## Br₆Cs₂Np [Fm3̄m]
r2SCAN+U results
mean atoms-in-molecules (AIM) charge on Cs: 0.88 e
mean atoms-in-molecules (AIM) charge on Np: 2.15 e
mean atoms-in-molecules (AIM) charge on Br: -0.65 e

## AuZn₂Zr₃ [P4/mmm]
r²SCAN results
modulus of rigidity: 32.9 GPa
E: 90.5 GPa
Poisson's ratio (μ): 0.38
density ρ: 8.82 g/cm3
K: 122 GPa
universal anisotropy index A^U: 2.8

## C₁₂H₂₈Cd₃N₃₀O₂ [C2]
r2SCAN+rVV10 results
energy separation between the two highest valence bands: 0.00 eV

## Ba₄Bi₂O₉ [P1̄]
r²SCAN results
elastic constant C45: 0.8 GPa
elastic constant C46: -1.3 GPa
elastic constant C56: 2.1 GPa

## CaCeCl₆Na [P3̄1c]
r2SCAN+U shifted to the HSE06 gap results
threshold energy for direct absorption of 1 per micrometer: 6.21 eV
computed absorption onset relative to the band gap: 1.36 eV
threshold energy for direct absorption of 10 per micrometer: 7.83 eV
direct optical absorption coefficient α at λ = 589 nm: 0.00 per μm
ideal solar cell efficiency for a 0.5 μm thick absorber with direct absorption only: 0.0 %

## Ca₃O₁₃P₄ [C2/c]
HSE results
computed bandgap energy: 7.23 eV

## CrFeMnSe₄ [P4₁22]
r²SCAN results
Mn 3d electron count per atom (filled states): 5.3
occupied Mn 3d band center relative to the Fermi level: -3.39 eV
Fe 3d electron count per atom (filled states): 6.1
occupied Fe 3d band center relative to the Fermi level: -4.77 eV
Cr 3d electron count per atom (filled states): 4.7
occupied Cr 3d band center relative to the Fermi level: -2.63 eV

## In₃La₃Zn₂ [Cmcm]
r²SCAN results
ε2 at 3 eV excluding the intraband (Drude) term: 11
ε2 at 5 eV excluding the intraband (Drude) term: 6.6

## C14H20N2O2 [P21/c]
r²SCAN results
r2SCAN band gap before spin-orbit correction: 3.25 eV

## BaBi₂Sc [C2/m]
r2SCAN+rVV10 results
modulus of rigidity: 18.9 GPa
E: 48.7 GPa
Poisson's ratio (μ): 0.29
density ρ: 6.98 g/cm3
K: 37.9 GPa
universal anisotropy index A^U: 0.72

## Cu₂Mg₃PdY₃ [P6̄2m]
r²SCAN results
ρλ product along the least favorable axis: 20.2 ×10⁻¹⁶ Ω m²

## Cr₃RhV₄ [P4/mmm]
r²SCAN results
ε2 at 3 eV excluding the intraband (Drude) term: 29
ε2 at 5 eV excluding the intraband (Drude) term: 9.2

## AgMg₂Sc [I4/mmm]
r²SCAN results
ε2 at 3 eV excluding the intraband (Drude) term: 9.4
ε2 at 5 eV excluding the intraband (Drude) term: 5.9

## Li2PmNpO6 [R-3]
r²SCAN results
dNN(Li–O): 1.97 angstrom
dNN(Np–O): 2.01 angstrom
dNN(Pm–O): 2.36 angstrom

## Rb2KMnH6 [Fm-3m]
r²SCAN results
dNN(Mn–H): 1.67 angstrom
dNN(K–H): 2.60 angstrom
dNN(Rb–H): 3.06 angstrom

## CsHfPS₅ [P1̄]
r2SCAN+rVV10 results
b-axis electron effective mass: 0.57 m₀
effective mass mn* for electrons 14° away from the c axis: 13 m₀
electron effective mass at 6° from the normal to the bc plane: 37 m₀